Compound & Case & Method & Remark & Result \\
\hline
α-cristobalite SiO2(101) with 4.9 single silanols per nm² & etch step (*CH2)SiF(CH3)2 + HF(g) → *CH3 + SiF2(CH3)2(g) (HF breaking the last Si-C back bond), 1.63 nm² cell & HSE06-D3(BJ)//r2SCAN+rVV10 with a ωB97M-V cluster correction & not checked against measurements & adsorption energy of the pre-reaction complex (negative if exothermic) -0.33 eV; reaction energy from separated reactants to separated products -1.08 eV; ΔE (separated reactants → adsorbed products) -1.50 eV; E_des of the gaseous product 0.43 eV \\
4H-silicon carbide & Si-site vanadium next to interstitial H, 4H polytype, charge +1, spin 1/2, on the quasi-cubic site of Si, about C1 symmetry, nucleus: C with 3 Si at 1.87 to 1.91 Å and 1 V at 1.89 Å, 1.89 Å from the atom with the most spin & r2SCAN on HSE06 geometries & in a test radical the isotropic part was over 25% off the all-electron value & isotropic ¹³C hyperfine coupling constant -17.2 MHz; dipolar ¹³C hyperfine coupling constant T (A∥ = a_iso + 2T) -1.51 MHz \\
silicon dangling bond back-bonded to three oxygen atoms near the interface of SiO2 with Si0.75Ge0.25(001) coherently strained to Si & 3.6 Å into the amorphous SiO2 from interface 2, total charge 0, reaction: Si• + NH3 → Si-NH2 + H & HSE06 & one path at one site in one model; the bonds that change differ from those named; more than one step, with one saddle converged; the products have a lower arrangement; not checked against measurements & back-reaction barrier, E_b,rev 0.20 eV \\
SiCH3* dissociation to CH3* + Si* at the (111) surface of platinum & - & harmonic transition-state theory on RPBE//rev-vdW-DF2 & - & log10 of the forward rate constant in s⁻¹ at 200 °C -6.5; log10 of the forward rate constant in s⁻¹ at 300 °C -3.2; log10 of the forward rate constant in s⁻¹ at 400 °C -0.9; log10 of the reverse reaction rate per site in s⁻¹ at unit coverages and 300 °C 4.5 \\
amorphous In-Ga oxide (In:Ga = 3:1) & In atom (bonded to 6 O at 2.09 to 2.23 Å), defect-free, quenched sample 5 & LAK on r2SCAN geometries & such values missed their lab check, which had only other elements; a learned potential made the glass & C_Q (e²qQ/h) of ¹¹⁵In 155 MHz \\
GaN(10-10):OH,H (OH on each top Ga, H on each top N) & recoil ejection of OH from the surface, single trajectory, recoil energy 5.243 eV, whole OH group kicked along the outward surface normal, 1 O–Ga bond to the surface, group's O atom 0.48 Å below the topmost atom, 0.99 nm² cell, 0 K & r2SCAN molecular dynamics & - & maximum restoring force on OH 3.26 eV/Å; OH displacement along the outward normal at peak force 0.53 Å; emission angle θ with respect to the surface normal as the OH comes clear 23 deg; lateral KE of the ejected OH as it comes clear 0.07 eV; KE_rot + KE_vib of OH as it clears the surface 0.01 eV; instantaneous kinetic energy of the substrate atoms as the OH breaks clear 0.07 eV \\
In-Ga-Zn oxide (amorphous, 3:1:1 metal atomic ratio) & Ga atom (bonded to 4 O; 2.55 Å from the defect) at interstitial H (charge -1; as a hydroxyl; nearest metals Ga at 2.5 Å, In at 2.6 Å, In at 2.6 Å, Ga at 2.6 Å and In at 3.1 Å) & r2SCAN & not checked against measurements; a learned potential made the glass; metals trap two of the electrons, and in HSE06 such forms are almost never as stable as charge +1; without the cell's charged background, about 0.2 eV higher per unit of positive charge; with the core hole its sign may differ & Ga 1s BE shift (initial state only) vs. mean Ga BE of the defect-free film 0.68 eV; defect-induced initial-state shift in the Ga 1s binding energy of the same atom 0.28 eV \\
surface-hydroxylated anatase TiO2(001) (4.7 OH_t/nm²) & surface O atom (bonded to 2 Ti, and to Mo of the adsorbate; 0.9 Å below the adsorbate-free surface's top heavy atom) beside intact adsorbed MoO2Cl2, adsorbed at a surface density of 0.78 × 10¹⁴ per cm² & r2SCAN on r2SCAN+rVV10 geometries & the real surface's full reconstruction is left out & initial-state Bader charge of O (no core hole) -1.15 e; q_Bader(O) with the core hole (hole charge included) -0.75 e \\